Simulation summary

DD-PBE0 on HSE06 geometries run on magnesium oxide (MgO), sodium–boron complex (NaMg–BMg), charge -1, spin 1/2, about Cs symmetry, nucleus: Na with 6 O at 2.17 to 2.23 Å and 1 B at 2.56 Å, part of the defect, 2.56 Å from the atom with the most spin finished: quadrupole coupling eQVzz/h of ²³Na = -1.10 MHz, net spin on the atom (in its Voronoi cell) = 0.004 electrons
r2SCAN+rVV10 run on (001)-oriented polar orthorhombic Hf0.5Zr0.5O2 (space group Pca2_1) between short-circuited (110)-oriented molybdenum electrodes, 8 cation planes thick, ordered alloy, bcc Mo strained to fit the film, abrupt single-domain model, polarization counted from cubic fluorite, with Zn in place of all the outermost cations and 1 O removed for each outermost cation at its top interface, polarized away from the top interface, at the interface that the polarization points away from (remark: not checked against measurements; the film reconstructed here) finished: distance from the film's outermost cations to the electrode's first plane = 2.21 Å, buckling of the electrode's first plane = 0.59 Å, Bader charge of the nearer half of the electrode = 4.32 e/nm²
r2SCAN run on disilicon dinitride oxide (Si2N2O) in Cmc2_1, cleavage fracture on (010) planes, Si2N2O-type (a > b > c), N termination on both surfaces, cleavage between atomic layers 1.37 Å apart finished: density of broken bonds = 9.3 per nm², longitudinal elastic stiffness along the plane's normal = 248 GPa
HSE06 ΔSCF on r2SCAN geometries run on hexagonal germania, yttrium–silicon complex (YGe–SiGe), charge -1, atom: Y with 4 O at 2.10 to 2.12 Å, part of the defect (remark: such values missed their lab check, which had only other elements) finished: core-level Y 3d binding-energy shift (relative to Y on Ge's site at charge -1) = 0.02 eV
transition-state theory on rev-vdW-DF2 on r2SCAN+rVV10 geometries run on GeS2 in non-crystalline form, one CH4 molecule (remark: not checked against measurements; a learned potential made the glass; uncertain by an order of magnitude or more; a real film may be far more permeable; in some cells the top is approximate, as no saddle converged, or what the saddle joins is unconfirmed, or the barrier is only a lower bound for its path, or one of the path's saddles is unconfirmed, so the barrier may be too low) finished: log10 of the permeability in mol/(m s Pa) (dilute gas, 25 °C, median over 5 cells) = -25.7, log10 of the permeability in mol/(m s Pa) (dilute gas, 200 °C, median over 5 cells) = -21.5, log10 of the permeability in mol/(m s Pa) (dilute gas, 400 °C, median over 5 cells) = -19.2
optB88-vdW//rev-vdW-DF2 run on dissociation of adsorbed ScI3 into adsorbed ScI2 and I on Al/Sc-terminated Al3Sc(111) with 16.4 preadsorbed Al atoms per nm², 1.16 nm² surface supercell (remark: the same calculation in rev-vdW-DF2 missed its lab check on clean surfaces' barriers; the surface itself rearranges; the barrier may be too high, as the path starts above the reactants' lowest state; the saddle has no imaginary mode on a rigid slab; the saddle is mainly another motion than the bond's breaking) finished: activation barrier from the adsorbed reactant = 0.83 eV
HSE06 run on gallium nitride (GaN), niobium-on-gallium substitution (NbGa), lowest-energy configuration for each charge state (remark: not checked against measurements) finished: lowest principal value of the elastic dipole (positive if it expands the crystal) (charge 0) = 4.7 eV, middle principal value of the elastic dipole (positive if it expands the crystal) (charge 0) = 10.3 eV, highest principal value of the elastic dipole (positive if it expands the crystal) (charge 0) = 10.3 eV
r2SCAN+rVV10 run on Fe/Rh(100) (single adatom) (remark: the program warned about an electronic state) finished: energy change on exchange with a surface atom = 0.276 eV
HSE06 on r2SCAN geometries run on amorphous 5:1:3 indium-gallium-zinc oxide, In atom (bonded to 6 O; 3.81 Å from the defect) at an O vacancy holding one H (charge -1; as H on metal; the missing O was bonded to 2 In, 1 Ga and 1 Zn; nearest metals Ga at 1.8 Å, In at 2.1 Å, In at 2.2 Å, Zn at 2.2 Å and In at 3.5 Å) (remark: such values missed their lab check, which had only other elements; a learned potential made the glass; it may ionize in a larger cell; metals trap two of the electrons, and in HSE06 such forms are almost never as stable as charge +1) finished: quadrupole coupling C_Q of ¹¹⁵In = -180 MHz
r2SCAN with HSE06 band edges run on luzonite-type Ga0.75Al0.25As, hafnium-on-gallium substitution (HfGa), alloy with an ordered atomic arrangement (remark: this method missed its lab check on levels) finished: zero phonon line (hole capture at charge 0) = 1.33 eV, relaxation energy (hole capture at charge 0) = 0.06 eV, emission width at 300 K (hole capture at charge 0) = 0.13 eV
r2SCAN run on amorphous Ga2O3, Ga atom (bonded to 4 O; 4.00 Å from the defect) at interstitial H (charge +1; as a hydroxyl; nearest metals Ga at 2.4 Å, Ga at 2.5 Å, Ga at 3.0 Å, Ga at 3.1 Å and Ga at 3.2 Å) (remark: not checked against measurements; a learned potential made the glass; without the cell's charged background, about 0.2 eV higher per unit of positive charge; with the core hole its sign may differ) finished: initial-state Ga 1s binding-energy shift (relative to its element's mean in the defect-free film) = 0.56 eV, initial-state Ga 1s binding-energy shift (relative to the same atom without the defect) = 0.10 eV
r2SCAN+rVV10 run on slab model of the orthorhombic Pbcn ZrO2 (100) surface (free-standing, 6 cation layers), 1 O removed from each face of the 29 Å² slab cell with 2 F added for each one, indexed using cell edges of 5.0, 5.6 and 5.2 Å (remark: not checked against measurements; the Pbcn crystal isn't quite a minimum; the bare film is only metastable) finished: energy change from the bare film (per O replaced by 2 F, taking up HF and giving off H2O, negative if favorable) = -3.170 eV, change in ionisation energy from the bare film (from the bulk band edge, mean of both faces) = 1.14 eV
a mean-field microkinetic model on r2SCAN+rVV10//rev-vdW-DF2 (worse than guessing on published processes) run on ALD of W (thermal mode, substrate W(110), reactant 1 W((CH3)3CN)2(N(CH3)2)2, reactant 2 CH3CH2OH), doses: 10 Pa for 2 s then 100 Pa for 10 s, with 5 s purges (remark: this model missed its lab check; the model has no sink for the precursor's carbon, so any that stays limits growth; no growth of W, with solid C favoured; that may be false, as this functional puts deposition too far uphill) finished: net W growth per cycle (100 °C) = 0.00 atoms/nm², net W growth per cycle (200 °C) = 0.00 atoms/nm², net W growth per cycle (300 °C) = 0.00 atoms/nm², net W growth per cycle (400 °C) = 0.00 atoms/nm²
PBEsol in Quantum ESPRESSO on r2SCAN+rVV10 geometries run on capacitor stack at 0 V (film: wurtzite GaN (0001), both electrodes: W-terminated WN (0001)), 8 cation planes thick, NiAs-type WN strained to fit the film, single domain (remark: the same calculation in HSE06 missed its lab check; an interface reacted; carriers spilled into the film in r2SCAN+rVV10, so barriers and fields reflect a pinned band edge, not the interface; in GaN, electron barriers came out too high and hole barriers too low) finished: electron barrier (interface that the polarization points away from) = -0.47 eV, electron barrier (interface that the polarization points toward) = 0.06 eV, hole barrier (interface that the polarization points away from) = 2.38 eV, hole barrier (interface that the polarization points toward) = 1.86 eV
r2SCAN run on Al_Ti in an amorphous-ZrO2 stack between TiN(001) electrodes carrying 5.2×10¹⁴ additional O per cm², outermost electrode layer at interface 1, site coordinated by 5 N + 1 O, 8.6×10¹³ cm⁻² (remark: one site in one model; another form of the defect shifts it differently; only its sign was checked against measurements) finished: shift of the electron barrier (positive if the effective work function rises) = 0.04 eV
HSE06-D3(BJ)//r2SCAN+rVV10 run on α-cristobalite SiO2(101) with a single-silanol surface concentration of 4.9 × 10¹⁴ cm⁻², reaction Ta-O-H* + SiCl4 → Ta-O-SiCl3* + HCl (next cycle's ligand exchange; following O-H* + TaCl5 → O-TaCl4* + HCl and then O-TaCl4* + H2O → O-TaCl3(OH)* + HCl and then O-TaCl3(OH)* + H2O → O-TaCl2(OH)2* + HCl and then O-TaCl2(OH)2* + H2O → O-TaCl(OH)3* + HCl and then O-TaCl(OH)3* + H2O → O-Ta(OH)4* + HCl; the grafted Ta is bonded to one O and one OH of the surface), 1.63 nm² surface cell (remark: r2SCAN+rVV10 missed its lab check on barriers) finished: activation barrier (from the adsorbed state) = 0.60 eV, transition-state energy (relative to the separated reactants) = -0.05 eV, reverse barrier (from an intermediate) = 1.30 eV, overall barrier (largest rise from any state to a later one, desorption included) = 0.87 eV
RPBE//rev-vdW-DF2 run on reaction MoCp(CO)2(NO)* → Mo(cyclo[CCHCHCHCH])(CO)2(NO)* + H* on Mo(110) precovered with 11.4 O per nm², 1.75 nm² surface supercell (remark: the layer has a lower arrangement that the search missed; the layer rearranges into a higher form than its reference, and a lower one may exist) finished: energy of the transition state relative to the gas-phase reactant = 1.19 eV, energy of the transition state less that on the clean surface, both relative to the gas = 2.39 eV
CCSD(T)//ωB97X-D3(BJ) run on gaseous Se(NH2)(NEt2), name: amido(diethylamido)selenium (remark: not checked against measurements; the ion is at best metastable) finished: adiabatic ionization energy = 7.30 eV, adiabatic electron affinity = -0.05 eV, anion vertical detachment energy = 1.35 eV
HSE06 run on ZnTe in F-43m, P on Te's site, charge -1 finished: distance from P to Zn (the 4 nearest Zn) = 2.34 Å, stretching force constant between P and Zn (the 4 nearest Zn) = 5.9 eV/Å²
B3LYP-D4/C-PCM run on second intermediate in the aqueous oxidation of the Si-B bond of SiH2(OH)-BH3⁻ (a cluster model of boron-doped silicon) by H2SO5, 3 further explicit waters, etchant at 1 mol/L, its parts already together, multistep oxidation; at this point: adduct finished: Si-B distance (bond to the leaving group) = 2.259 Å
HSE06-D3(BJ)//r2SCAN+rVV10 run on hydroxylated α-Al2O3(0001) surface with 15.3 nm⁻² of bridging OH, reaction O-H* + Cu(hfac)(vtms) → O-Cu(vtms)* + Hhfac (first ligand exchange; vtms = vinyltrimethylsilane), 1.37 nm² surface cell finished: calculated gap of the thin slab with its surface states (before the step) = 5.65 eV, highest occupied level of the slab (before the step, relative to vacuum) = -6.32 eV, lowest unoccupied level of the slab (before the step, relative to vacuum) = -0.68 eV, calculated gap of the thin slab with its surface states (after the step, with any gaseous product gone) = 4.73 eV, highest occupied level of the slab (after the step, with any gaseous product gone, relative to vacuum) = -5.59 eV, lowest unoccupied level of the slab (after the step, with any gaseous product gone, relative to vacuum) = -0.86 eV
r2SCAN on r2SCAN+rVV10 geometries run on AlN(0001) with 3/4 ML of F (1 ML = one per top-layer Al atom), surface F atom (bonded to Al, and to B of the adsorbate; level with the adsorbate-free surface's top heavy atom) beside intact adsorbed BCl3, surface concentration Γ = 1.00 nm⁻² (remark: the slab has an unscreened polarization field; a bond of the surface opens) finished: Bader charge of F (ground state) = -0.88 e, Bader charge of F (with the core hole, counting its charge) = -0.09 e
PBEsol ΔSCF on r2SCAN+rVV10 geometries run on (0001) surface of β-Si3N4 with NH2 and NH coverages of 6.0 and 6.0 nm⁻², N atom (in NH; bonded to H, and to N of the surface; accepting an H bond from N) of reacted atomic N (turned into NH (with H from the slab, on N)), surface concentration Γ = 0.67 nm⁻² (remark: its lab check passed, but had no case like this; other products may be lower; less sure, as electrons probably drifted into a level that the hole pulls down; about the mean of a spin-split line) finished: core-level N 1s binding energy (from the vacuum level of the adsorbate-free surface, calibrated to one measured line) = 402.47 eV, core-level N 1s binding-energy shift (relative to the substrate's own line) = 1.92 eV
HSE06 (partly with r2SCAN force constants) + T-matrix and Boltzmann transport run on c-boron arsenide, hafnium-on-boron substitution (HfB), charge state -1, off-site Hf (interstitial–vacancy-like), free-carrier scattering neglected, defect concentration 1×10²⁰ cm⁻³ (remark: the same calculation in r2SCAN missed its lab check on dopants that give free carriers; may not be converged in the phonon mesh; rough, as its electronic state depends on the k-points; rough, as a distortion around the defect is nearly unstable) finished: lattice thermal conductivity at 200 K = 63.1 W/(m K), lattice thermal conductivity at 400 K = 45.5 W/(m K), lattice thermal conductivity at 600 K = 38.8 W/(m K)
HISS run on Si vacancy defect near the (111) Si/Si3N4 interface, d = 1.7 Å into Si from interface 1, 4 bonded Si neighbours (remark: one site in one model; a metastable level in HSE06; the defect moves or rebonds away from this site; the same calculation in HSE06 missed its lab check) finished: transition level above valence band of Si (+2/+1) = 0.23 eV
HSE06 on r2SCAN geometries run on MgZnO2 (Pmc21) with 12.5% of the Zn sites occupied by Mo (2.6×10²¹ cm⁻³), ordered alloy, neutral dopant supercell, cell not relaxed after doping (undoped r2SCAN lattice), m site, no spin-orbit (remark: not checked against measurements; the host is distorted throughout the cell; another form is close in energy, and other methods may prefer it; the valence band edge is ill-defined) finished: shift on doping of the lowest level into which the valence band edge splits (majority spin) = -0.536 eV, spectral weight of the lowest level into which the valence band edge splits (majority spin) = 16 %, shift on doping of the second-lowest level into which the valence band edge splits (majority spin) = -0.063 eV, spectral weight of the second-lowest level into which the valence band edge splits (majority spin) = 38 %
PBEsol on HSE06 geometries run on hafnia (HfO2) in Pca2_1, hydrogen–carbon complex (H_i–C_O), charge 0, spin 1/2, on the O site with 3 Hf at a mean 2.10 Å, about C1 symmetry, nucleus: Hf with 6 O at 2.04 to 2.22 Å, 1 C at 2.29 Å and 1 H at 2.47 Å, 2.29 Å from the atom with the most spin (remark: this charge is never the stable one; the electron may be partly the host's own) finished: net spin on the atom (in its Voronoi cell) = 0.066 electrons
RPBE//rev-vdW-DF2 run on decomposition of CH2OH* into CHOH* and H* over the Mo/Si-terminated (110) facet of MoSi2 in its tetragonal phase (remark: not checked against measurements) finished: reaction energy (each species adsorbed separately) = 0.35 eV
r2SCAN+rVV10 run on diamond(100)-(2×1), with one H on each dimer atom, after adsorbing 3.0 HCl per nm², reaction HCl(g) → HCl(surface, split or whole), 1.01 nm² cell (remark: this method missed its lab check on metals; a rebuilt layer, which a real surface needn't reach) finished: mean reaction energy (from zero up to this coverage) = 0.11 eV, mean reaction energy (from 2.0 per nm² up to this coverage) = -0.28 eV
HSE06 run on ordered Hf0.5Zr0.5O2 in P2_1, interstitial palladium atom (Pd_i), alloy with an ordered atomic arrangement (remark: the guest may have taken a host atom's site) finished: distance from the Pd atom to its nearest neighbour, O (charge -2) = 2.38 Å
B3LYP-D4/C-PCM with 12 explicit outer waters run on aqueous [Zr(C6H10NO4)(OH)(H2O)2], capped octahedral, singlet, ligand bound by 2 alcohol O, 1 amine N and 1 carboxyl O; ligand, in any protonation state: bicinate finished: number of hydrogen bonds accepted from the outer waters = 7
HSE06 run on zircon (ZrSiO4), chromium-on-silicon substitution (CrSi) (remark: less sure for a partly filled d or f shell; the host's gap may be too narrow; this method missed its lab check) finished: transition level above valence band (-1/-2) = 5.47 eV, transition level below conduction band (-1/-2) = 0.99 eV